Computed values

Q: What does PBEsol+D3(BJ) give for ordered CdTe0.5Se0.5 (P-4m2) (-4.5% equibiaxial strain in (001), other strain components zero)?
A: The strain energy is 48.15 meV atom⁻¹ and the average in-plane stress (σ_xx + σ_yy)/2 (tensile > 0) is -6.248 GPa.

Task: estimate the PET-OMat-S (machine-learned potential) result for Ni3Sn2Bi2 (C2/m) (-3% equibiaxial strain in (010), other strain components zero).
Answer: strain energy 21.01 meV atom⁻¹ and average in-plane stress (σ_xx + σ_yy)/2 (tensile > 0) -6.216 GPa